First-principles data

1. CH3-terminated amorphous SiO2 (4.1 Si-CH3 nm⁻²), C atom (in C6H10; bonded to 2 C, and to C of the surface) of reacted 3-hexyne (turned into C7H13 (with CH3 from the slab, on Si)), adsorbed at an areal density of 0.69/nm²: PBEsol ΔSCF on r2SCAN+rVV10 geometries (remark: not checked against measurements; one small patch, and a learned potential made the glass; other products may be lower) core-level C 1s binding-energy shift (relative to C bonded to 2 C in gaseous hexyne) -0.38 eV
2. clean α-Al2O3(0001) slab, C atom (in CH3Al; bonded to 3 H and Al) of reacted AlHMe2 (split into CH3Al (on O), H (on Al) and CH3 (on Al)), adsorbed at an areal density of 0.73/nm²: HSE06 ΔSCF on r2SCAN+rVV10 geometries (remark: not checked against measurements; other products may be lower) core-level C 1s binding-energy shift (relative to C bonded to 3 H and Al in gaseous AlHMe2) -1.56 eV